Calculated properties

According to PBEsol on rescaled r2SCAN geometries, the substitutional-interstitial Cu-N pair (Cu on the Mo site) in cubic Mo [Im-3m] (108-site cell, d_pair = 3.52 Å, 2 host neighbors in common, CN(N–Mo) = 6) (remark: not checked against measurements; the interaction reaches far, so further shells and periodic images may matter) has a binding energy (positive if they attract) of 0.228 eV.

According to RPBE on rescaled r2SCAN geometries, a pair of substitutional Ag and S atoms on the Cu sublattice of cubic Cu [Fm-3m] (108 atoms in the defect-free supercell) (remark: the same calculation in r2SCAN missed its lab check on indium's pairs in Cu and Ag) has a binding energy (of the most stable configuration found, positive if they attract) of 0.050 eV.

At the rev-vdW-DF2 on r2SCAN+rVV10 geometries level, a single Cr adatom on free-standing pristine monolayer 1H-WSe2 under 6% biaxial tensile strain (remark: the same calculation in r2SCAN+rVV10 missed its lab check) shows a binding energy (at its deepest site, against the free atom, positive if bound) of 2.33 eV.

At the RPBE on rescaled r2SCAN geometries level, the Si-H pair (Si on Al's site and interstitial H) in Al [Fm-3m] (108-site supercell, 3.29 Å apart, sharing 3 host neighbours, H beside 6 Al) (remark: not checked against measurements) shows a binding energy (positive if they attract) of -0.119 eV.

According to HSE06+rVV10 on r2SCAN+rVV10 geometries, one Ta atom on free-standing monolayer 1H-MoS2 with two S vacancies, one in each face and as close as they can be, at 2% biaxial tension (remark: the same calculation in r2SCAN+rVV10 missed its lab check) has a binding energy (at its deepest site, against the free atom, positive if bound) of 7.34 eV, an energy relative to the free atom (at the transition state for passing through) of -4.99 eV, an energy relative to an adatom on the pristine sheet (at its deepest site) of -3.91 eV and an energy relative to an adatom on the pristine sheet (at the transition state for passing through) of -1.56 eV.

At the r²SCAN level, the substitutional-interstitial Cl-O pair (Cl on the Rh site) in cubic Rh [Fm-3m] (108 atoms in the defect-free supercell) (remark: not checked against measurements; the interaction reaches far, so further shells and periodic images may matter) shows a binding energy (of the most stable configuration found, positive if they attract) of 0.983 eV.

According to r²SCAN, the pair of an off-centre F in a vacant Ru site and a substitutional S on the Ru site in hexagonal Ru [P63/mmc] (separated by 2.53 Å, their lattice sites by 2.71 Å, no host atom adjacent to both, 3 Ru around F, 96-site supercell) (remark: this method missed its lab check on indium's pairs in Cu and Ag; may include binding to the vacancy beside F; the interaction reaches far, so further shells and periodic images may matter) has a binding energy (positive if they attract) of 1.304 eV.

At the r2SCAN+rVV10 level, one Ca adatom on free-standing monolayer 1H-MoS2 with three vacant S columns around one ring (remark: this method missed its lab check; a lower state that displaces an atom of the sheet isn't counted) shows a binding energy (at its deepest site, against the free atom, positive if bound) of 4.84 eV, an energy relative to bulk Ca (at its deepest site) of -2.60 eV and an energy relative to an adatom on the pristine sheet (at its deepest site) of -3.07 eV.

At the rev-vdW-DF2 on r2SCAN+rVV10 geometries level, one F atom on free-standing graphene with a single C vacancy whose 3 rim atoms are replaced by N (remark: barely checked against measurements) shows a binding energy (at its deepest site, against the free atom, positive if bound) of 2.83 eV, an energy relative to ½ F2 (at its deepest site) of -1.66 eV and an energy relative to an adatom on the pristine sheet (at its deepest site) of -0.94 eV.

At the HSE06+rVV10 on r2SCAN+rVV10 geometries level, 1T-HfSe2 monolayer, free-standing, with adjacent upper-face and lower-face Se vacancies at minimum separation and one Cs atom (remark: the same calculation in r2SCAN+rVV10 missed its lab check; the empty opening is metastable) shows a binding energy (at its deepest site, against the free atom, positive if bound) of 2.73 eV, an energy relative to the free atom (at the transition state for passing through) of 0.27 eV, an energy relative to an adatom on the pristine sheet (at its deepest site) of 0.07 eV and an energy relative to an adatom on the pristine sheet (at the transition state for passing through) of 3.07 eV.

According to PBEsol on rescaled r2SCAN geometries, the aluminum–nitrogen pair, where aluminum replaces silicon and nitrogen is displaced from the center of a vacant nickel site, in orthorhombic NiSi [Pnma] (MnP-type structure, 96-site supercell, pair separation 4.27 Å, lattice-site separation 4.09 Å, no shared host neighbors, N coordinated by 3 Si and 1 Ni) (remark: not checked against measurements; may include binding to the vacancy beside N; the interaction reaches far, so further shells and periodic images may matter) has a binding energy (positive if they attract) of 0.083 eV.

At the HSE06+rVV10 on r2SCAN+rVV10 geometries level, one Hf atom on free-standing monolayer 1H-MoSe2 with two neighbouring empty Se columns (remark: the same calculation in r2SCAN+rVV10 missed its lab check; at its deepest site the atom has taken the place of one Mo, which it pushed off) shows a binding energy (at its deepest site, against the free atom, positive if bound) of 7.53 eV and an energy relative to an adatom on the pristine sheet (at its deepest site) of -5.32 eV.

According to RPBE on r2SCAN+rVV10 geometries, Re adatom on a free-standing 1H-WS2 monolayer with a nearest-neighbour S divacancy in the top layer (remark: the same calculation in r2SCAN+rVV10 missed its lab check) has a binding energy (at its deepest site, against the free atom, positive if bound) of 3.79 eV, an energy relative to the free atom (at the transition state for passing through) of 0.02 eV, an energy relative to an adatom on the pristine sheet (at its deepest site) of -3.35 eV and an energy relative to an adatom on the pristine sheet (at the transition state for passing through) of 0.46 eV.

According to PBEsol on rescaled r2SCAN geometries, the substitutional-interstitial Mn-N pair (Mn on the Ir site) in cubic Ir [Fm-3m] (108-site cell, d_pair = 4.22 Å, 1 host neighbor in common, CN(N–Ir) = 4) (remark: not checked against measurements; the functionals find different magnetic states) has a binding energy (positive if they attract) of 0.104 eV.

At the HSE06+rVV10 on r2SCAN+rVV10 geometries level, single Re atom on freestanding 1T-TiS2 monolayer with one S vacancy in the top S layer (remark: the same calculation in r2SCAN+rVV10 missed its lab check) shows a binding energy (at its deepest site, against the free atom, positive if bound) of 5.16 eV, an energy relative to the free atom (at the transition state for passing through) of -3.54 eV, an energy relative to an adatom on the pristine sheet (at its deepest site) of -0.87 eV and an energy relative to an adatom on the pristine sheet (at the transition state for passing through) of 0.75 eV.

According to rev-vdW-DF2 on r2SCAN+rVV10 geometries, one strontium atom on an unsupported 1H-MoSe2 monolayer with two neighbouring columns of selenium removed (remark: the same calculation in r2SCAN+rVV10 missed its lab check) has a binding energy (at its deepest site, against the free atom, positive if bound) of 3.48 eV, an energy relative to the free atom (at the transition state for passing through) of -2.60 eV, an energy relative to an adatom on the pristine sheet (at its deepest site) of -2.48 eV and an energy relative to an adatom on the pristine sheet (at the transition state for passing through) of -1.60 eV.

According to RPBE on r2SCAN+rVV10 geometries, Pb single atom + V_S(top) in free-standing GaS monolayer (remark: the same calculation in r2SCAN+rVV10 missed its lab check) has a binding energy (at its deepest site, against the free atom, positive if bound) of 1.52 eV, an energy relative to the free atom (at the transition state for passing through) of 1.17 eV, an energy relative to an adatom on the pristine sheet (at its deepest site) of -1.19 eV and an energy relative to an adatom on the pristine sheet (at the transition state for passing through) of 1.49 eV.

At the HSE06+rVV10 on r2SCAN+rVV10 geometries level, single Cr atom on suspended 1H-MoS2 monolayer with a nearest opposite-face pair of S vacancies at 2% biaxial tension (remark: the same calculation in r2SCAN+rVV10 missed its lab check) shows a binding energy (at its deepest site, against the free atom, positive if bound) of 2.99 eV and an energy relative to an adatom on the pristine sheet (at its deepest site) of -1.49 eV.

At the rev-vdW-DF2 on r2SCAN+rVV10 geometries level, one O atom on a suspended h-BN monolayer with a B-centred tetravacancy (the B and its three nearest neighbours removed) (remark: barely checked against measurements) shows a binding energy (at its deepest site, against the free atom, positive if bound) of 9.27 eV, an energy relative to ½ O2 (at its deepest site) of -6.21 eV and an energy relative to an adatom on the pristine sheet (at its deepest site) of -7.34 eV.

According to PBEsol on rescaled r2SCAN geometries, the manganese–carbon pair, where manganese replaces aluminum and carbon is displaced from the center of a vacant nickel site, in cubic NiAl [Pm-3m] (CsCl-type lattice, 108-site supercell, 3.78 Å apart on sites 4.75 Å apart, with 1 host neighbour(s) in common, C next to 1 Ni and 4 Al) (remark: not checked against measurements; the lone C has another site of nearly the same energy; may include binding to the vacancy beside C) has a binding energy (positive if they attract) of 0.008 eV.

At the RPBE on r2SCAN+rVV10 geometries level, 1T-HfSe2 monolayer, free-standing, with adjacent upper-face and lower-face Se vacancies at minimum separation and one Pb atom (remark: the same calculation in r2SCAN+rVV10 missed its lab check; the empty opening is metastable) shows a binding energy (at its deepest site, against the free atom, positive if bound) of 2.21 eV and an energy relative to an adatom on the pristine sheet (at its deepest site) of -0.67 eV.

At the r2SCAN+rVV10 level, one Se atom on free-standing graphene with a single C vacancy whose 3 rim atoms are replaced by N (remark: barely checked against measurements) shows a binding energy (at its deepest site, against the free atom, positive if bound) of 1.66 eV.

At the RPBE-D3(0) on r2SCAN+rVV10 geometries level, one H atom on free-standing graphene with a divacancy whose 4 rim atoms are replaced by O (remark: barely checked against measurements) shows a binding energy (at its deepest site, against the free atom, positive if bound) of 2.15 eV, an energy relative to ½ H2 (at its deepest site) of 0.13 eV and an energy relative to an adatom on the pristine sheet (at its deepest site) of -1.32 eV.

According to r2SCAN+rVV10, one gallium atom on an unsupported 1H-WSe2 monolayer with two neighbouring columns of selenium removed (remark: this method missed its lab check) has a binding energy (at its deepest site, against the free atom, positive if bound) of 2.70 eV, an energy relative to the free atom (at the transition state for passing through) of -2.01 eV, an energy relative to bulk Ga (at its deepest site) of 0.33 eV, an energy relative to bulk Ga (at the transition state for passing through) of 1.02 eV, an energy relative to an adatom on the pristine sheet (at its deepest site) of -1.77 eV and an energy relative to an adatom on the pristine sheet (at the transition state for passing through) of -1.08 eV.